Calculations on a (010)-oriented monoclinic Ga$_5$AlAs$_6$ surface (space group Cm, monoclinic) (6.1 Å film) with DFT (PBE) yield an ionization potential of 5.13 eV.
With HSEsol, we obtain for an isolated sheet of ZrTiSeS$_2$O$_3$ an ionization potential of 5.57 eV.
Calculations on a (11$\bar{2}$0)-oriented rhombohedral SnGe$_4$SeTe$_4$ surface (space group R3m, rhombohedral) (8.4 Å film) with DFT (r2SCAN) yield an ionization potential of 4.95 eV.
With DFT (PBEsol), we obtain for an isolated sheet of InGaSe$_2$ an ionization potential of 5.94 eV.